DFT results

hydroxylated anatase TiO₂(001) slab with 4.7 terminally bound OH per nm² of surface, C atom (in C9H24N3Ti; bonded to 2 H, N and C; one of 3 alike) of the adsorbed product of the step O-H* + Ti(NEtMe)4 → O-Ti(NEtMe)3* + HNEtMe, surface concentration Γ = 0.78 nm⁻²; PBEsol ΔSCF on r²SCAN+rVV10 geometries (remark: its lab check passed, but had no case like this; the real surface's full reconstruction is left out; the product may have lower forms); BE(C 1s) relative to E_vac of the surface prior to adsorption (single-line experimental calibration): 290.63 eV
tetragonal N₃Ta₄ (I4/mmm), Bi(Ta), defect rock-salt structure with ordered vacancies, lowest of the crystallographically distinct sites; r²SCAN (remark: not checked against measurements; the ideal crystal is unstable in this method); solution energy of Bi relative to bulk Bi and bulk Ta: 5.76 eV
atomic Cl adsorbed on Si-terminated NiSi2(111) precovered with 5.2 CH2CHCH2 per nm², 1.15 nm² cell; r²SCAN+rVV10//rev-vdW-DF2 (remark: the same calculation in rev-vdW-DF2 missed its lab check on clean surfaces; the surface itself rearranges; the layer has a lower arrangement that the search missed; the search may have missed a lower arrangement of the layer); adsorption energy, with more negative values meaning stronger binding: -3.67 eV; ΔE_ads relative to the clean surface (positive = weaker adsorption): 0.00 eV
amorphous Ga-Zn oxide (Ga:Zn = 1:5), Ga atom (bonded to 4 O; 3.59 Å from the defect) at interstitial H (charge -1; as a hydroxyl; nearest metals Ga at 2.3 Å, Zn at 2.6 Å, Zn at 2.7 Å, Ga at 2.7 Å and Ga at 3.4 Å); r²SCAN (remark: not checked against measurements; a learned potential made the glass; metals trap two of the electrons, and in HSE06 such forms are almost never as stable as charge +1; without the cell's charged background, about 0.2 eV higher per unit of positive charge; with the core hole its sign may differ); initial-state Ga 1s core-level binding energy shift relative to the Ga average in the defect-free film: 0.14 eV; Ga 1s binding energy shift without final-state effects, relative to the same atom in the absence of the defect: 0.04 eV
hexagonal AlN (P6₃mc), decohesion at a (101̄0) layer of manganese atoms substituting for aluminum, wurtzite-type, 1 Mn per 4 planar primitive cells (1.62 at./nm²), electrically neutral cell, fracture through the 1.79 Å gap between atomic planes, Al and N in the outermost layer of each face; r²SCAN (remark: not checked against measurements); change in work of separation per Mn solute atom vs. the undoped crystal, without surface relaxation: -1.58 eV; critical cleavage stress σc for rigid separation: 41.7 GPa; relative change in peak traction with respect to the pure crystal: -6.4 %
In-Ga-O in the amorphous phase (In:Ga at. ratio 1:1), O atom (bonded to 1 In and 2 Ga at 1.87 to 2.17 Å), no defects, quench #7; LAK on r²SCAN geometries (remark: such values missed their lab check; a learned potential made the glass); ¹⁷O quadrupole coupling C_Q (eQV_zz/h): -3.82 MHz
amorphous indium gallium zinc oxide with an atomic ratio of In:Ga:Zn = 4:1:1, 102 O atoms, no defects, quench #7; r²SCAN with semicore states (remark: such values missed their lab check; a learned potential made the glass); overall mean magnitude of the ¹⁷O NMR quadrupolar coupling C_Q: 3.57 MHz; ¹⁷O QCC C_Q (mean magnitude over the 45 oxygen atoms coordinated to 3 metal centers): 4.75 MHz; ¹⁷O QCC C_Q (mean magnitude over the 57 oxygen atoms coordinated to 4 metal centers): 2.64 MHz
reaction of Sn(CH₃)₄ with HCl to form Sn(CH₃)₃Cl and CH₄ in the gas phase; ωB97X-D3(BJ); S(TS) − S(separated reactants) at 298 K and 1 bar on the singlet spin surface: -132.0 J/(mol K); ΔZPE‡ (singlet, relative to separated reactants): 2.3 kJ mol⁻¹
TS-2 of aqueous F⁻ attack cleaving the Si–Si bond in SiF₃-Si(OH)₃, a silicon cluster model, 3 further explicit waters, etchant at 1 mol/L, associative path; at this point: Si-O forms and H transfer; B3LYP-D4/C-PCM; Si–Si distance to the leaving group: 2.404 Å; magnitude of the imaginary frequency ν‡: 311 cm^-1; forming Si–O bond distance: 1.881 Å; ∠(forming bond, bond to LG): 84 degrees
added hydrogen atom in amorphous Cu₆₀Zr₄₀, ensemble average over cells, tunneling effects ignored; r²SCAN + harmonic transition-state theory (remark: this method missed its lab check on diffusion barriers; for H in metallic glasses such barriers are mostly above the measured ones; a learned potential made the glass; may be off by several orders of magnitude); decadic logarithm of the 25 °C diffusion constant in m²/s: -19.4; decadic logarithm of the 100 °C diffusion constant in m²/s: -16.8; decadic logarithm of the 400 °C diffusion constant in m²/s: -12.1
bare AlN(0001) with a (2×2) Al adatom reconstruction, neutral Y atom on Al's site, computational cell spanning 1.00 nm^2; HSE06-D3(BJ)//r²SCAN+rVV10 (remark: includes a rearrangement of the surface; its k-points omit Γ, so the gap may be too wide); calculated gap of the thin slab with its surface states (with Y in an adatom's place): 1.63 eV; highest occupied level of the slab (with Y in an adatom's place, relative to vacuum): -3.49 eV; lowest unoccupied level of the slab (with Y in an adatom's place, relative to vacuum): -1.86 eV; calculated gap of the thin slab with its surface states (with Y in the top atomic layer (a site that bears an adatom)): 1.45 eV; highest occupied level of the slab (with Y in the top atomic layer (a site that bears an adatom), relative to vacuum): -4.26 eV; lowest unoccupied level of the slab (with Y in the top atomic layer (a site that bears an adatom), relative to vacuum): -2.81 eV
trigonal Al₃Ni₂ (P3̄m1), Hf(Ni), chemical potentials bounded by the elemental phases or spontaneous vacancy formation, competing compounds not considered; r²SCAN (remark: not checked against measurements; may not be converged with the cell's size); solution energy of Hf under Ni-rich conditions, relative to bulk Hf: 4.09 eV; solution energy of Hf under Al-rich conditions, relative to bulk Hf: 2.49 eV
reaction ZrCpCl3* → Zr(cyclo[CCHCHCHCH])Cl3* + H* on Si-terminated ZrSi2(021) (axes c < a < b); harmonic transition-state theory on RPBE//rev-vdW-DF2 (remark: the barrier may be too low, as DFT didn't follow the whole path; the reactant is unbound in this method, so this means little); log10 kf(200 °C) in s⁻¹: 0.1; log10 kf(300 °C) in s⁻¹: 2.3; log10 kf(400 °C) in s⁻¹: 3.8
Cl-covered Rh(100) at a coverage of 20.9 Cl atoms/nm², starting from the clean surface, in-plane supercell area: 1.15 nm2; r²SCAN+rVV10 (remark: a rebuilt layer, which a real surface needn't reach; its electronic state is in doubt; r2SCAN+rVV10's magnetism here may be an artefact); mean Bader charge before the modification, lifted surface Rh bonded to 6 Cl of the added atoms: -0.04 e; ⟨q_Bader⟩ after modification, lifted surface Rh bonded to 6 added Cl: 0.97 e
Cu2O (Pn-3m), Na on Cu's site next to Zn on Cu's site, charge +1, atom: Na with 2 O at 2.11 to 2.12 Å, part of the defect; PBEsol ΔSCF on r²SCAN geometries (remark: such values missed their lab check, which had only other elements); Na 1s BE shift referenced to the sodium-on-copper defect with charge 0: 0.55 eV
trigonal NV₂ (P3̄1m), vacancy-mediated migration of manganese, V-site substitutional–vacancy pair, vacancy also on the V site; PBEsol on r²SCAN geometries; magnetic moment of Mn in the lowest-energy state: 1.04 μB